Simulation summary

Q: What does r2SCAN+rVV10 give for ordered Ga<sub>0.5</sub>Al<sub>0.5</sub>P (P-4m2, tetragonal)?
A: The K<sub>0</sub> is 91 GPa.

Task: estimate the DFT (PBE) result for YSc2GaN4 (I4/mmm) (on the lattice of YSc2InN4).
Answer: calculated smallest direct gap 0.607 eV

Q: What does DFT (PBE) give for MoCr<sub>2</sub>O<sub>9</sub> (P4/mmm, tetragonal)?
A: The D(E) averaged from about 0.4 eV below to about 0.4 eV above E<sub>F</sub> is 0.473 states/eV per atom, the degree of spin polarisation around E<sub>F</sub> is -22.91 % and the maximum local spin moment is 0.230 μ_B.

Task: estimate the DFT-LDA result for SnGeSi<sub>2</sub>O<sub>8</sub> (Imm2, orthorhombic) (-2% equibiaxial strain in (010)).
Answer: electron effective mass 0.35 m_0